First-principles data

According to a calculation of effective masses (r2SCAN on HSE06+D3's structure, without spin-orbit coupling), Cu₃Ga₃Te₂I₈ (space group #21) has a hole mass in the lightest direction of 0.77 mₑ, a hole mass in the heaviest direction of 12.22 mₑ, a holes' distance to the next band at their edge of 0.05 eV, an electrons' least distance to the next band, among the states near their edge of 0.05 eV and a holes' least distance to the next band, among the states near their edge of 0.02 eV.
At the a calculation of effective masses (r2SCAN on HSE06's structure, without spin-orbit coupling) level, LiYS₂ (space group #166) shows a hole mass in the lightest direction of 0.45 mₑ, a hole mass in the heaviest direction of 2.28 mₑ, a holes' distance to the next band at their edge of 0.23 eV, a least vertical distance from the electrons' band to the next, near its edge, in r2SCAN of 2.79 eV and a holes' least distance to the next band, among the states near their edge of 0.08 eV.